Calculated properties

At the DFT (PBEsol) level, tetragonal PtNiCu2 (P4mm, #99) shows a cell volume per atom of 12.1 Å^3/atom.
According to DFT (r2SCAN), orthorhombic Pd10Au2In3Bi (Pmmm, #47) has a cell volume per atom of 16.7 Å^3/atom.
At the SevenNet-l3i5 (machine-learned potential) level, orthorhombic SrNiIn (Pnma, #62) shows a cell volume per atom of 23.9 Å^3/atom.
At the DFT (r2SCAN) level, Zr4NiCu (I422) shows a cell volume per atom of 18.6 Å^3/atom.
According to DFT (PBEsol), monoclinic Cu8AgPd5In6Sn4 (Pm, #6) has a cell volume per atom of 18.6 Å^3/atom.
At the PET-OMat-S (machine-learned potential) level, tetragonal MnCo2PdNi4 (P-4m2, #115) shows a cell volume per atom of 11.6 Å^3/atom.
According to DFT (PBEsol), orthorhombic LaGd2Al3F18 (Immm, #71) has a cell volume per atom of 16.7 Å^3/atom.
According to MACE-MPA-0 (machine-learned potential), orthorhombic Ti4W4Co4NiPt3 (Immm, #71) has a cell volume per atom of 14.1 Å^3/atom.
According to DFT (r2SCAN), triclinic ordered Mg2In2.5Ga0.5 (P-1, #2) has a cell volume per atom of 22.6 Å^3/atom.
At the DFT (r2SCAN) level, rhombohedral VMo2C2 (R-3m, #166) shows a cell volume per atom of 11.0 Å^3/atom.
According to PET-MAD-S 1.6 (machine-learned potential), LiPoO2Br (P21/m) has a cell volume per atom of 18.7 Å^3/atom.
At the optB88-vdW level, ilmenite-type zinc metagermanate shows a cell volume per atom of 10.3 Å^3/atom.